Simulation summary

- thermal ALD of Mo on Mo(111) from Mo(C6H6)2, then CH3OH, doses: 10 Pa for 2 s then 100 Pa for 10 s, with 5 s purges: a mean-field microkinetic model on RPBE//rev-vdW-DF2 (worse than guessing on published processes) (remark: this model missed its lab check; the model has no sink for the precursor's carbon, so any that stays limits growth; no growth of Mo, with solid Mo2C favoured; that may be false, as this functional puts deposition too far uphill) net Mo loading per cycle at T = 100 °C 0.00 atoms/nm², net Mo loading per cycle at T = 200 °C 0.00 atoms/nm², net Mo loading per cycle at T = 300 °C 0.00 atoms/nm², net Mo loading per cycle at T = 400 °C 0.00 atoms/nm²